Computed values

| formula | symmetry | theory | largest long-lived d-shell local moment in the paramagnetic state [Bohr magnetons] | largest instantaneous d-shell magnetic moment [Bohr magnetons] |
|---|---|---|---|---|
| BNbO4 | F-43m, #216 | PBEsol+DMFT | 0.000 | 1.413 |